Computed values

crystal; case; functional; remark; reactant E_ad (negative for exothermic adsorption) [eV]; overall reaction energy ΔE (isolated reactants → isolated products) [eV]; E(adsorbed products before desorption) − E(separated reactants) [eV]; gaseous product desorption energy [eV]
α-cristobalite SiO2(101) at a hydroxyl coverage of 4.9 nm⁻² (one OH per silanol Si); "reaction Al-O-H* + LaCp3 → Al-O-La(C5H5)2* + CpH (next cycle's ligand exchange; following O-H* + AlMe3 → O-AlMe2* + CH4 and then O-AlMe2* + H2O → O-AlMe(OH)* + CH4 and then O-AlMe(OH)* + H2O → O-Al(OH)2* + CH4; the grafted Al is bonded to one O and one OH of the surface), cell area 1.63 nm²"; HSE06-D3(BJ)//r2SCAN+rVV10; "not checked against measurements; the reference surface relaxed to a lower form; the starting fragment isn't quite the equation's"; -1.59; -0.93; -1.79; 0.86